With r2SCAN, we obtain for a (103)-oriented KAu4Ga6 surface (I4/mmm, #139) a work function of 3.5 eV.
Calculations on the (112) surface of Ti3Mo (Immm) with r2SCAN yield a work function of 4.3 eV.
With r2SCAN+D4, we obtain for a (02-27)-oriented Bi3Sb4 surface (R-3m, #166) a work function of 4.2 eV.
With r2SCAN, we obtain for the (100) surface of NdNiGe3 (Cmmm) (no spin) a work function of 4.1 eV.
With r2SCAN, we obtain for a (01-18)-oriented Y4P2S surface (R-3m, #166) a work function of 2.9 eV.
With r2SCAN, we obtain for a (150)-oriented RaAu surface (Cmcm, #63) a work function of 2.3 eV.
With r2SCAN, we obtain for the (010) surface of Y3RuSe2 (Immm) a work function of 3.2 eV.
Calculations on a (201)-oriented L10 iron palladium surface (P4/mmm, #123) with r2SCAN yield a work function of 4.4 eV.
With r2SCAN, we obtain for a (100)-oriented Ag2PdPtS4 surface (Pbam, #55) a work function of 5.7 eV.
Calculations on a (10-13)-oriented Sb2Te surface (P-3m1, #164) with r2SCAN+rVV10 yield a work function of 4.3 eV.
With r2SCAN, we obtain for the (110) surface of Fe2Rh (I4/mmm) a work function of 4.7 eV.
With r2SCAN, we obtain for a (11-22)-oriented hexagonal Mn5Si3 surface (P6_3/mcm, #193) a work function of 4.3 eV.